{"compound": "AuSc3O6(110) slab", "space_group": "P-1, no. 2", "system": "O-terminated, with O and O beneath", "method": "r²SCAN", "vertical relaxation of surface oxygen (negative towards the centre of the slab) [angstrom]": 0.05}
{"compound": "ZrTe3", "space_group": "P21/m, no. 11", "method": "r2SCAN+rVV10", "layer thickness z_max − z_min from atomic coordinates [angstrom]": 6.82, "single-layer strain on separation from the parent crystal [%]": 0.0, "stacking period per layer in the parent crystal [angstrom]": 10.15, "shortest distance between atoms in adjacent layers [angstrom]": 4.17}
{"compound": "MgPdGa", "space_group": "P-62m, no. 189", "system": "neutral magnesium-site vacancy, Mg-rich limit", "method": "r²SCAN", "formation energy before geometry optimization [eV]": 1.94, "change in total magnetization [μB]": 0.0}
{"compound": "Ca3Zn9Al2", "space_group": "Immm", "system": "(100) surface, ending in Ca3Zn9Al2 over Ca3Zn9Al2", "method": "r²SCAN", "vacuum work function [eV]": 3.9}